First-principles data

V5Te8 in C2/m, no. 12 | r²SCAN | G 32 GPa | elastic modulus (E) 80 GPa
Cu16FeIn7O32 in C2, no. 5 | r²SCAN+U | crystallographic density D_x 6.92 g/cc | energy relative to the most stable decomposition products 44 meV/atom
Zr31MoN32 in Pm-3m, no. 221 | r²SCAN | crystallographic density D_x 7.30 g/cc | energy relative to the most stable decomposition products 26 meV/atom | cohesive energy 7.12 eV atom⁻¹ | DOS(E_F) 0.31 per eV per atom
InGa35N36 in P3m1, no. 156 | r²SCANh | calculated band gap with SOC 3.00 eV | crystallographic density D_x 6.20 g/cc | energy relative to the most stable decomposition products 6 meV/atom
(100)-oriented Ti2Ni2In surface in P4_2/mnm, no. 136 | the study of adsorption in HSE06+D4 (starting from r²SCAN's structures) | N* adsorption energy ΔE_ads (hybrid DFT, HSE06+D4) -2.35 eV | O* adsorption energy ΔE_ads (hybrid DFT, HSE06+D4) -2.81 eV | HSE06+D4 adsorption energy difference (N minus O) 0.465 eV
(211)-oriented ScNiRu surface in Imma, no. 74, no spin | r²SCAN | vacuum work function 3.94 eV
In3Se2S2 in C2/m, no. 12 | r²SCAN | G 29 GPa | elastic modulus (E) 73 GPa
rhombohedral LaNiO3 | r²SCAN | largest atom-resolved magnetic moment 0.98 μ_B | volume magnetization μ_0M 0.21 T | absolute spin polarisation at the Fermi level 100 % | energy by which FM order is favored over the best competing order 12 meV per magnetic atom